Compound  Space group  Method  Remark  Net moment [μB/atom]
La2Ni3IrSn4  P4mm  r2SCAN meta-GGA  -  0.00
YSc3O6  P2_1/m  r2SCAN meta-GGA  -  0.00
Ag16Hg7AuGe8O32  P1  r2SCAN meta-GGA  the magnetic order is undecided  0.02
Sm3ThN4  Cmmm  r2SCAN meta-GGA  4f moments left out  0.00